adsorbed acetylacetonate decomposing to CH$_3$C(O)CC(CH$_3$)O* + H* on an Co/Si-terminated CoSi$_2$(110) slab, acac: acetylacetonate; optB88-vdW//rev-vdW-DF2 (remark: not checked against measurements; the surface itself rearranges); reaction energy for separately adsorbed reactants and products 0.20 eV
isolated neutral Tc–Re diatomic system, μ < 0 if Re is δ−, lowest-energy electronic solution found; scalar-relativistic r²SCAN; dipole moment μ at an interatomic distance of 1.4 Å -0.42 D; dipole moment μ at an interatomic distance of 1.5 Å -0.29 D; dipole moment μ at an interatomic distance of 1.6 Å -0.40 D; dipole moment μ at an interatomic distance of 1.8 Å -0.78 D; dipole moment μ at an interatomic distance of 2 Å -0.20 D
SiHCl$_3$ on the Si-terminated IrSi(011) surface (axes b < a < c) with a precoverage of 5.1 F per nm², surface cell area 1.57 nm²; optB88-vdW//rev-vdW-DF2 (remark: the same calculation in rev-vdW-DF2 missed its lab check on clean surfaces); adsorption energy (negative values indicate binding) -0.60 eV; change in adsorbate binding energy from the clean surface (positive = weakened, negative = strengthened) -0.05 eV
pristine (10$\bar{1}$0) face of AlN, ordered monolayer of the alcohol C4H10O (R-OH → RO* + H*, R = butyl, H* on a surface anion), 2.59 molecules/nm², 2 per cell; rev-vdW-DF2; n(gauche) for the tail bonds 0 per cell; ⟨N$_{bonds}$⟩ (molecule–surface) 1.5 per molecule; mean molecule–substrate oxygen–aluminum bond distance 1.90 Å
the reaction Ru(chd)(CO)3* → Ru(CO)3* + chd* on Ru(10-15) precovered with 5.9 NH per nm², 1.69 nm² cell, chd: 1,3-cyclohexadiene; r²SCAN+rVV10//rev-vdW-DF2 (remark: the same calculation in rev-vdW-DF2 missed its lab check on clean surfaces' barriers; the layer rearranges into a higher form than its reference, and a lower one may exist; the search may have missed a lower arrangement of the layer; the clean surface was searched harder than the layer; DFT didn't follow the whole path; it binds differently on the clean surface; the clean surface's value is doubtful); TS energy shift, covered minus clean surface, gas-referenced 2.14 eV
reaction of Pt(CH$_3$)$_2$(CO)$_2$ with HBr to form Pt(CH$_3$)Br(CO)$_2$ and CH$_4$ in the gas phase; CCSD(T)//ωB97X-D3(BJ) (remark: the same calculation in ωB97M-V missed its lab check on transition metals' reaction enthalpies); enthalpy change of the reaction at 298 K -118.1 kJ mol⁻¹
NH$_2$/Ti$_5$Si$_3$(0001), Si/Ti-terminated surface, surface cell area 1.44 nm²; rev-vdW-DF2 (remark: the surface itself rearranges; the program warned about an electronic state); work function Φ at 12.5 nm⁻² 2.54 eV; average Bader charge per adsorbate at a coverage of 12.5 nm⁻² -0.72 e
reaction AlCpCl2* → AlCpCl* + Cl* on Al-terminated NiAl(100); optB88-vdW//rev-vdW-DF2 (remark: the same calculation in rev-vdW-DF2 missed its lab check); transition-state energy referenced to the vapor-phase reactant -3.05 eV
reaction HfH(cyclo[CCHCHCHCH])(NH)Cl* → Hf(cyclo[CCHCHCHCH])(NH)Cl* + H* on Hf/N-terminated HfN(100); harmonic transition-state theory on r²SCAN+rVV10//rev-vdW-DF2 (remark: the same calculation in rev-vdW-DF2 missed its lab check on barriers); 200 °C forward rate constant, log10(k/s⁻¹) 5.3; 300 °C forward rate constant, log10(k/s⁻¹) 6.6; 400 °C forward rate constant, log10(k/s⁻¹) 7.5; base-10 logarithm of the per-site reverse rate constant in s⁻¹ at 300 °C and unit coverages 9.4
amorphous multicomponent oxide with In, Ga and Zn cations in a mole ratio of 1:4:1, Zn atom (bonded to 4 O; 3.24 Å from the defect) at an O vacancy holding one H (charge -1; as H on metal; the missing O was bonded to 1 In and 2 Ga; nearest metals Ga at 1.8 Å, Ga at 2.0 Å, In at 2.5 Å, Zn at 3.3 Å and Ga at 3.4 Å); DFT-r2SCAN (remark: not checked against measurements; a learned potential made the glass; it may ionize in a larger cell; metals trap two of the electrons, and in HSE06 such forms are almost never as stable as charge +1; without the cell's charged background, about 0.2 eV higher per unit of positive charge; with the core hole its sign may differ); Zn 1s BE shift (initial state only) vs. mean Zn BE of the defect-free film -0.06 eV; initial-state Zn 1s core-level binding energy shift relative to the same atom in the defect-free structure -0.15 eV
TiSi$_2$ (space group Fddd, orthorhombic), suspended (010)-oriented film, 3.09 nm in thickness,, cell with a shortest and c longest, slab of 45 atomic planes ending in Si on both sides, each cut 0.72 Å above the next Ti plane, conduction along [100] at 300 K, resolved by projection onto spheres around the atoms; DFT-r2SCAN; proportion of the total ballistic conductance G$_{bal}$ in atomic plane 31 from the top (a plane of silicon) 0.5 %; proportion of the total ballistic conductance G$_{bal}$ in atomic plane 32 from the top (a plane of titanium) 4.8 %; proportion of the total ballistic conductance G$_{bal}$ in atomic plane 33 from the top (a plane of silicon) 0.6 %; proportion of the total ballistic conductance G$_{bal}$ in atomic plane 34 from the top (a plane of silicon) 0.7 %; proportion of the total ballistic conductance G$_{bal}$ in atomic plane 35 from the top (a plane of titanium) 5.3 %; proportion of the total ballistic conductance G$_{bal}$ in atomic plane 36 from the top (a plane of silicon) 0.5 %
bare, unpassivated (100) TiN, Cl atom (in BCl2; bonded to B, and to Ti of the surface; one of 2 alike) of the adsorbed product of the step BCl3 → BCl2* + Cl*, at a coverage of 0.86/nm²; r²SCAN ΔSCF on r²SCAN+rVV10 geometries (remark: not checked against measurements; the product may have lower forms); Cl 2p3/2 BE shift (after adding the work function of the surface without adsorbates, reference: Cl attached to B in BCl$_3$ vapor) -4.44 eV; Cl 2p3/2 BE shift, initial-state part (adsorbate-free surface WF added, reference: Cl bonded to B in gas-phase BCl$_3$) -1.70 eV; Cl 2p3/2 BE shift due to final-state effects, referenced to Cl bound to B in BCl$_3$ vapor (WF of the adsorbate-free surface added to the BE) -2.74 eV
Ga-Zn-O in the amorphous phase (Ga:Zn at. ratio 2:1), Zn atom (bonded to 3 O; 3.79 Å from the defect) at interstitial H (charge -1; as H on metal; nearest metals Ga at 1.6 Å, Zn at 2.1 Å, Zn at 2.8 Å, Ga at 2.9 Å and Zn at 3.5 Å); LAK on r²SCAN geometries (remark: such values missed their lab check; a learned potential made the glass; usually not the lowest form at this charge; includes a lasting rearrangement of the glass); zinc-67 quadrupolar coupling C_Q 60.0 MHz
the aqueous cleavage of the Si-H bond of SiF3-H by NH2O⁻, 3 further explicit waters, etchant at 1 mol/L, associative path; DLPNO-CCSD(T)/CBS//B3LYP-D4 plus ωB97M-V/SMD solvation (remark: this method missed its lab check); ΔG‡(25 °C, largest rise from reactants or any earlier minimum, incl. off-path) 57.3 kJ mol⁻¹; log10 of the pseudo-first-order Eyring rate constant per bond in s⁻¹ at 25 °C and 1 mol/L etchant 2.8
Sc(Me-amd)Cp2 adsorbed on Al/Sc-terminated Al3Sc(111) precovered with 6.9 CH3 per nm², 2.03 nm² cell, Me-amd: N,N'-dimethylacetamidinate; RPBE//rev-vdW-DF2 (remark: the same calculation in rev-vdW-DF2 missed its lab check on clean surfaces); adsorption energy (negative values indicate binding) 0.43 eV
m-HfO$_2$, lutetium-on-hafnium substitution, charge 0, spin 1/2, about C1 symmetry, nucleus: Lu with 7 O at 2.14 to 2.33 Å, part of the defect, 2.25 Å from the atom with the most spin; PBEsol on HSE06 geometries (remark: a lower, rearranged state exists); net spin within the atom's Voronoi cell 0.011 electrons
amorphous Ga-Zn oxide (Ga:Zn = 1:5), Ga atom (with a share of the trapped electrons; neighbours O at 1.89, 1.91 and 1.92 Å; nearest metal Zn at 2.68 Å; 1.46 Å from the defect) at an O vacancy (charge 0; the missing O was bonded to 1 Ga and 2 Zn; nearest metals Ga at 1.5 Å, Zn at 1.5 Å, Zn at 1.8 Å, Ga at 3.1 Å and Zn at 3.2 Å); LAK ΔSCF on r²SCAN geometries (remark: not checked against measurements; a learned potential made the glass); Ga 2p core-level binding energy shift relative to the Ga average in the defect-free film -0.12 eV
Ge, phosphorus-vacancy pair ($\mathrm{P_{Ge}}$–$\mathrm{V_{Ge}}$), at the measured lattice, charge 0, spin 1/2, about Cs symmetry, nucleus: Ge with 4 Ge at 2.44 to 2.47 Å, 4.18 Å from the atom with the most spin, mean of 2 alike; DFT-HSE06 (remark: probably depends on the cell's size; sensitive to the k-mesh; rough, as it's sensitive to the k-mesh; the isotropic part lacks core polarization); isotropic hyperfine coupling A$_{iso}$ of the ⁷³Ge nucleus -6.98 MHz; anisotropic ⁷³Ge hyperfine coupling constant b (A∥ = a + 2b) -2.47 MHz
thermal ALD of Ni on Ni(111) from Ni(Me-amd)2, then chd, doses: 10 Pa for 2 s then 100 Pa for 10 s, with 5 s purges, Me-amd: N,N'-dimethylacetamidinate, chd: 1,3-cyclohexadiene; a mean-field microkinetic model on rev-vdW-DF2 (worse than guessing on published processes) (remark: this model missed its lab check; the model has no sink for the precursor's carbon, so any that stays limits growth; no growth of Ni; that may be false, as this functional puts deposition too far uphill); net Ni loading per cycle at T = 100 °C 0.00 atoms/nm²
SiF$_4$ on the clean bixbyite In$_2$O$_3$(111) surface, not dissociated, surface concentration 0.56E14 cm-2; r²SCAN+rVV10 (remark: at best metastable, as a reacted form is lower in r2SCAN+rVV10); E$_{def}$(surface) 0.77 eV; molecular deformation energy on adsorption 3.75 eV; interaction energy of the deformed adsorbate and surface -6.10 eV; nonlocal correlation contribution to the adsorption energy (dispersion) -0.32 eV; change in zero-point vibrational energy on adsorption 0.02 eV; highest harmonic ν̃ of the adsorbate 952 cm-1
GaN(0001) with 75% OH and 25% H$_2$O on the top-layer Ga sites, N atom (in C6H8N, which has no bond to the surface; bonded to 3 H and C; donating 3 H bonds to O) of reacted aniline (turned into C6H8N (with H from the slab, with no bond to the surface)), at a coverage of 0.95/nm²; HSE06 ΔSCF on r²SCAN+rVV10 geometries (remark: its lab check passed, but had no case like this; the slab has an unscreened polarization field; the surface is metastable, as it has a lower form; the slab's own field lowers the top's lines by roughly 0.2 eV against the substrate's; other products may be lower); E$_B$(N 1s) (adsorbate-free surface E$_{vac}$ = 0, calibrated to one experimental line) 405.64 eV; N 1s binding energy shift relative to the substrate peak 3.28 eV
ordered AlSb$_{0.75}$As$_{0.25}$ (space group P$\bar{4}$3m, cubic), rhenium-on-aluminum substitution, atomically ordered alloy; DFT-HSE06; nearest-neighbour Re–As distance, charge state 0 2.43 Å; distance of the Re atom from the lattice site, charge 0 0.06 Å; nearest-neighbour Re–As distance, charge state -1 2.53 Å; distance of the Re atom from the lattice site, charge -1 0.14 Å
amorphous In-Ga-Zn oxide (In:Ga:Zn = 10:1:1), In atom (bonded to 6 O; 3.89 Å from the defect) at an O vacancy holding one H (charge +1; as H on metal; the missing O was bonded to 2 In and 1 Ga; nearest metals Ga at 2.0 Å, In at 2.3 Å, In at 2.7 Å, Zn at 3.7 Å and Ga at 3.8 Å); DFT-r2SCAN (remark: such values missed their lab check, which had only other elements; a learned potential made the glass); QCC C_Q for In-115 101 MHz; asymmetry parameter of the nuclear quadrupole interaction 0.20
GaMe3 adsorbed on α-cristobalite SiO2(101) with 4.9 NH2 per nm², not dissociated, surface concentration 0.61E14 cm-2; ωB97M-V//r²SCAN+rVV10 (remark: not checked against measurements; the surface is metastable, as it has a lower form); E$_{ads}$ (negative for stable adsorption) -1.11 eV